Simulation summary

Ra4Nb3VO12 (No. 229) was studied in DFT-HSE06, where its theoretical band gap equals 0.00 eV.
Within DFT-r2SCAN, ScNiPtIn (No. 216) is found to have an abs. cross section per particle volume (small sphere in water, 400–700 nm) of 22 μm²/μm³ and an abs. cross section per particle volume (small sphere in water, 700–1350 nm) of 6.4 μm²/μm³.
SrBiCuS3 (No. 62) was studied in r²SCAN shifted to the HSE06 gap, where its n∞ equals 2.83, its optical permittivity ε_opt equals 8.03, its n at 589 nm equals 3.20, its Δn (long-wavelength limit) equals 0.079, its Δn(589 nm) equals 0.183 and its threshold energy for direct absorption of 1 per micrometer equals 2.27 eV.
Within DFT-r2SCAN, Sc2TiPt9 (No. 123) is found to have an interband part of Im ε(ω) at a photon energy of 3 eV of 30 and an interband part of Im ε(ω) at a photon energy of 5 eV of 8.3.
TlPuGeS4 (No. 2) was studied in r²SCAN+rVV10, where its modulus of the Pu atomic spin moment with SO coupling equals 4.58 μB and its net spin magnetic moment including spin–orbit interaction equals 4.85 μB per formula unit.
Within DFT-r2SCAN, LaHf2Ni9 (No. 166) is found to have a plasma energy of 2.51 eV, a Fermi velocity vF (rms) of 2.02 ×10⁵ m/s, a ρλ of 17.9 ×10⁻¹⁶ Ω m², a lowest Drude plasma frequency of 2.50 eV, a largest intraband plasma frequency of 2.51 eV and a figure of merit ρλ along the optimal transport axis of 17.7 ×10⁻¹⁶ Ω m².
Within DFT-r2SCAN, Ba2Ag4Sn3Ge (P-4m2) is found to have a D(EF) of 0.45 per eV per atom.
Within DFT-r2SCAN, Ti6C2ON3 (C2/m) is found to have an unscreened Drude plasma energy of 4.36 eV, a minimum principal-axis bare plasma energy ħω_p,min of 3.14 eV, an energy of the lowest-lying plasmon of 12.29 eV, a localised surface plasmon Q factor (−ε1/ε2) for 633 nm light of 1.1, a solar absorptance αs (opaque) of 39 % and a daylight transmission at 10 nm thickness of 59 %.
SrPtGaAl2 (I4mm) was studied in DFT-r2SCAN, where its average interband ε₂ between 800 and 2500 nm equals 28.
CaRh2TeO6 (No. 146) was studied in DFT-r2SCAN, where its E above hull equals 103 meV per atom, its crystal binding energy relative to isolated atoms equals 4.64 eV atom⁻¹, its density equals 6.57 g/cc and its ΔEf with SOC equals -1.407 eV atom⁻¹.
Within r²SCAN+rVV10, Bi3InSe6 (No. 36) is found to have an a-axis hole effective mass of 1.1 m_e, a hole effective mass along the c axis of 1.9 m_e and a mh* (∥ b) of 4.7 m_e.
Y3BeCrS7 (P63) was studied in DFT-r2SCAN, where its E above hull equals 48 meV per atom, its crystal binding energy relative to isolated atoms equals 5.24 eV atom⁻¹ and its density equals 3.82 g/cc.
La2PdSe3 (No. 62) was studied in r²SCAN+rVV10, where its VBM-referenced center of mass of the occupied Se 4p partial DOS equals -3.34 eV.
Within r²SCAN+rVV10 shifted to the HSE06 gap, RbMgScBr6 (No. 163) is found to have a n⊥c (λ = 589 nm) of 1.81 and a refractive index along the c axis at 589 nm of 1.79.
Within r²SCAN+rVV10, the 121Sb Mössbauer effect in LiSbOS (No. 29) is found to have a Sb isomer shift δ (vs. InSb) of -3.69 mm/s, an e²qQ for Sb of 14.88 mm/s, a Vzz at the Sb nucleus of -33.9 ×10²¹ V/m² and a Sb quadrupolar asymmetry parameter ηQ of 0.42.
Within DFT-HSE06, KRhBr4 (No. 15) is found to have a theoretical band gap of 2.86 eV.